Calculated properties

Task: estimate the r2SCAN with semicore states result for an In atom (bonded to 6 O at 2.10 to 2.38 Å) in amorphous multicomponent oxide with In, Ga and Zn cations in a mole ratio of 1:3:2 (quenched, defect-free, sample ID 8) (remark: such values missed their lab check, which had only other elements; a learned potential made the glass).
Answer: quadrupole coupling C_Q of ¹¹⁵In -163 MHz